Calculated properties

When the band of the antisymmetric deformation of CH3 bonded to Si (mixed with the umbrella of CH3 bonded to N; 6 modes per cell) at the reacting site after the step SiMe3(NMe2) → SiMe3* + NMe2* on clean Ge(100)-p(2×2) with buckled dimers (1.3 nm² supercell) is calculated with DFT-PBEsol (remark: not checked against measurements; the product may have lower forms; rough, from few k-points), the IR band intensity per simulation cell (sum over both field directions parallel to the surface) is 49 km/mol.
When B3-type GaN with cation-site occupancies of 8.33% Li and 8.33% P (zero pressure, one Ga40Li4P4N48 SQS) is calculated with DFT (LDA) (remark: not checked against measurements), the unit-cell parameter a is 4.420 Å.
When the reaction Mo(Cp)* → Mo(cyclo[CCHCHCHCH])* + H* on Si-terminated Mo5Si3(110) is calculated with optB88-vdW//rev-vdW-DF2 (remark: the same calculation in rev-vdW-DF2 missed its lab check), the reaction barrier measured from the adsorbed reactant is 1.56 eV.
We ran r2SCAN+rVV10 on an O atom (in C5O5W; bonded to C; 2.8 Å above the adsorbate-free surface's top heavy atom; one of 4 alike) of the adsorbed product of the step W(CO)6 → W(CO)5* + CO on hydroxylated α-Al2O3(0001) (15.3 bridging OH/nm²) (adsorption density 0.73 nm⁻²) (remark: the product may have lower forms) and found that its O–C bond length is 1.15 Å.
When the reaction AlCpI* → Al(Cp)* + I* on Al-terminated D023-ZrAl3(110) is calculated with rev-vdW-DF2, the Al–I distance in the transition state, breaking bond is 3.14 Å, the ν_imag of the transition state (magnitude, slab frozen) is 20 cm^-1, the net Bader charge on the adsorbate in the activated complex is -0.77 e and the zero-point energy correction to the forward activation energy is -0.01 eV.
We ran r2SCAN+rVV10//rev-vdW-DF2 on the reaction Pt(Cp)* + O* → Pt* + cyclo[CH(O)CHCHCHCH]* on Pt(111) (remark: the same calculation in rev-vdW-DF2 missed its lab check; the saddle is only one stage's, and another may be higher; a much lower path may exist; DFT didn't follow the whole path) and found that its activation energy relative to the separately adsorbed reactants is 1.58 eV.
When an O atom (in C5H8InO3; bonded to H and In, and to In of the surface; donating an H bond to O) of the adsorbed product of the step O-In(acac)2* + H2O → O-In(OH)(acac)* + Hacac (earlier: In(acac)3 binds at O-H and loses acac as Hacac) on a-InGaZnO4 functionalized with OH at 6.9 groups/nm² (adsorption density 0.86 nm⁻²) is calculated with HSE06 ΔSCF on r2SCAN+rVV10 geometries (remark: its lab check passed, but had no case like this; one small patch, and a learned potential made the glass; the surface is metastable, as it has a lower form; the product may have lower forms), the BE(O 1s) relative to E_vac of the surface prior to adsorption (single-line experimental calibration) is 535.53 eV and the O 1s BE shift from the substrate signal is 0.99 eV.
We ran RPBE//rev-vdW-DF2 on the reaction Mo(cyclo[CCHCHCHCHCH])(C6H6)* → Mo(C6H6)* + cyclo[CCHCHCHCHCH]* on Mo/Si-terminated tetragonal MoSi2(110) (remark: this method puts whole depositions too far uphill) and found that its reaction energy with each species adsorbed separately is 0.25 eV.
When gaseous Ti(OEt) (name: ethoxotitanium) is calculated with binary-encounter-Bethe (BEB) theory on Hartree-Fock orbitals with an ωB97M-V threshold (remark: not checked against measurements; a ground state's spin is unsure), the electron-impact ionisation rate coefficient for Maxwellian electrons at kT = 2 eV is 1.9e-15 m³/s and the electron-impact ionisation rate coefficient for Maxwellian electrons at kT = 3 eV is 7.8e-15 m³/s.
We ran optB86b-vdW on r2SCAN geometries on Mg on the Au site in cubic purple plague (Fm-3m, No. 225) (element-rich limits at μ_i = μ_i(pure element) or where a vacancy formation energy reaches zero, other compounds neglected) (remark: not checked against measurements) and found that its solution energy of Mg under Au-rich conditions, relative to bulk Mg is 2.93 eV and its solution energy of Mg under Al-rich conditions, relative to bulk Mg is 1.61 eV.
We ran PBEsol on r2SCAN+rVV10 geometries on the short-circuited W(110)/Pca2_1-Hf0.5Zr0.5O2(001)/W(110) heterostructure (8 cation planes thick, ordered alloy, bcc W strained to fit the film, abrupt single-domain model, polarization counted from cubic fluorite, with Hf in place of all the outermost cations at its top interface, polarized toward the top interface) (remark: not checked against measurements) and found that its normal component of the electric field within the film (negative if directed against the polarisation) is 2.3 MV/cm.
When interstitial gallium atom at a pure-edge Lomer dislocation in cubic silicon (Fd-3m, No. 227) (Burgers vector 1/2⟨110⟩, line along ⟨110⟩, glide plane (001), core structure: 5/7 ring, one defect per 15.4 Å of line) is calculated with DFT-r2SCAN (remark: the crystal between the cell's cores is strongly sheared), the Ga nearest-neighbour distance at the dislocation core (q = +1) is 2.75 Å, the Löwdin atomic charge of Ga at the dislocation core (defect charge state +1) is 0.04 e, the separation between the most favourable binding site and the centre of the dislocation core in charge state +1 is 1.2 Å and the excess Voronoi volume of its most stable site in the clean dislocation core, for charge state +1 is 9.2 %.
We ran DFT-r2SCAN on an O atom (bonded to 1 In and 2 Zn; to 2 In and 2 Zn without the defect; 2.71 Å from the defect) at an O vacancy with one H 3.5 Å away (charge -1; as H on metal; the missing O was bonded to 3 In and 1 Zn; the metals nearest to the vacant site are In at 1.9 Å, In at 2.2 Å, In at 2.2 Å, In at 2.4 Å and Zn at 2.9 Å) in amorphous In-Ga-Zn oxide (In:Ga:Zn = 4:2:3) (remark: not checked against measurements; a learned potential made the glass; it may ionize in a larger cell; metals trap two of the electrons, and in HSE06 such forms are almost never as stable as charge +1; without the cell's charged background, about 0.2 eV higher per unit of positive charge; with the core hole its sign may differ) and found that its O 1s binding energy shift in the initial-state approximation, relative to the O mean in the pristine film is -0.84 eV and its O 1s binding energy shift without final-state effects, relative to the same atom in the absence of the defect is -0.31 eV.
When In at the Σ13 (431)[-111] symmetric tilt grain boundary in bcc Mo (solute coverage of one atom per 1.01 nm²) is calculated with RPBE (remark: only its sign in r2SCAN was checked against measurements), the Rice-Wang ΔW_sep per solute, no solute migration to a better surface site after cleavage (< 0 embrittling) is -1.41 eV.
When a surface Ru atom (bonded to 9 Ru, and to 2 C and Co of the adsorbate; 0.1 Å above the adsorbate-free surface's top heavy atom; one of 2 alike) beside intact adsorbed dicobalt hexacarbonyl tert-butylacetylene on uncovered (0001) face of ruthenium (adsorption density 0.63 nm⁻²) is calculated with RPBE ΔSCF on r2SCAN+rVV10 geometries (remark: its lab check passed, but had no case like this; partly dissociated, with a bond stretched by over 18%), the Ru 3d5/2 core-level binding energy relative to E_F (calibrated against one experimental peak) is 279.86 eV and the Ru 3d5/2 BE shift from the substrate signal is -0.13 eV.
We ran binary-encounter-Bethe (BEB) theory on Hartree-Fock orbitals with an ωB97M-V threshold on gaseous Y(NH2)(OEt)2 (name: amidodiethoxoyttrium) (remark: not checked against measurements) and found that its electron-impact TICS at 10 eV is 0.216 Å², its electron-impact TICS at 12 eV is 0.837 Å², its electron-impact TICS at 15 eV is 2.61 Å², its electron-impact TICS at 20 eV is 6.89 Å², its electron-impact TICS at 30 eV is 13.3 Å² and its electron-impact TICS at 50 eV is 19.0 Å².